First-principles data

Within r2SCAN-D4//ωB97X-D3(BJ), the gas-phase dissociation Mg(vinyl)Cl → Mg(vinyl) + Cl (remark: not checked against measurements) is found to have a bond dissociation energy at 0 K of 4.82 eV. the gas-phase dissociation GaMe2(CH2SiMe3) → GaMe(CH2SiMe3) + CH3 was studied in PBE0-D3(BJ)//ωB97X-D3(BJ) (remark: not checked against measurements), where its bond dissociation energy at 0 K equals 3.14 eV.